DFT results

Task: estimate the AM05 result for tetragonal Y6Pd4MgGa (#139) (remark: doubtful: it includes the strain energy of another functional's geometry).
Answer: energy of mixing ΔE_mix (reference states: Y3Pd2Mg and Y3Pd2Ga, both in space group P4/mmm) 2.912 meV per atom